According to HSE06, Hf2BN [Cmcm] has a theoretical band-gap energy of 0.0 eV.
At the HSE06 level, Ba3CeSe7 [Imm2] shows a theoretical band-gap energy of 1.8 eV.
According to HSE06, CsTbO2 [P6_3/mmc, #194] (remark: 4f levels left out) has a theoretical band-gap energy of 4.2 eV.
At the DD-r2SCANH with spin-orbit coupling level, MgCd2Te3 [Cc, #9] shows a theoretical band-gap energy of 2.3 eV.
According to HSE06, La3InTe6 [Cmc2_1, #36] has a theoretical band-gap energy of 1.5 eV.
At the HSE06 level, CaUO4 [R-3m, #166] shows a theoretical band-gap energy of 3.9 eV.
At the r2SCAN level, SrCo2As2 [I4/mmm, #139] shows a theoretical band-gap energy of 0.0 eV.
At the r2SCAN+U level, Mg5ZnO6 [C2/m, #12] shows a theoretical band-gap energy of 4.5 eV.